First-principles data

formula, space group, measured, theory, calculated band gap [eV]
La2MgRh4Si3, P-4m2, -, r²SCAN, 0.00
YCuAuSi2, I-4m2, -, r²SCAN, 0.00
orthorhombic CaLaSi₂, #26, -, r²SCAN, 0.00
hexagonal La₂O₂(CN₂), #194, -, HSE, 5.04
rhombohedral NiRuF₆, #148, -, HSE, 2.45
trigonal SrFeIO₆, #149, -, r²SCAN, 1.57
trigonal SrCrOsO₆, #149, -, HSE, 1.04
orthorhombic Sr₅Si₂As₆, #55, -, HSE, 0.57
triclinic KAsIF₃, #2, -, HSE, 4.55
orthorhombic SrGaO(BO₃), #55, -, HSE, 5.60
tetragonal Sr₂NiZn₄Ga₃, #115, -, r²SCAN, 0.00
monoclinic Cs₃Ca₂NpS₆, #12, -, HSE, 1.98
monoclinic Sr₃Ge₃Si, #12, -, r²SCAN, 0.00
Ni(IO3)2·2H2O, Pbca, -, r2SCAN+rVV10, 2.32
monoclinic CaVF₆, #12, -, r2SCAN+U, 1.40
orthorhombic ZrSnSe₄, #36, -, HSE, 1.03
AgPdSbTe3, Pnma, -, HSE, 0.00
Au3Ge2Sb2, C2/m, -, r²SCAN, 0.00
monoclinic Na₃Th₂NpN₆, #12, -, HSE, 2.11
tetragonal Pd₄Au₃Ge, #139, -, r²SCAN, 0.00
hexagonal CdTe, #181, "CdTe (zinc blende, F-43m): band gap = 1.5 eV", HSE, 0.92
monoclinic AgSc(SO₄)₂, #12, -, HSE, 5.25
orthorhombic PbCuHgO₄, #74, -, HSE, 0.77
GaHfS, P4/nmm, -, HSE, 0.00
rhombohedral TlSr₃RhO₆, #167, -, HSE, 1.91
orthorhombic Y₂FeIrO₇, #74, -, HSE, 0.66
trigonal Nb₃V₄Sn₂, #164, -, r²SCAN, 0.00
tetragonal SrAgSi₃, #107, -, r²SCAN, 0.00
Na5AlS4, P21/m, -, HSE, 3.82
trigonal Mg₂InSb₂, #164, -, r2SCAN+rVV10, 0.00
tetragonal CaAg₂Ge, #129, -, HSE, 0.00
orthorhombic MnAuGa, #71, -, r²SCAN, 0.00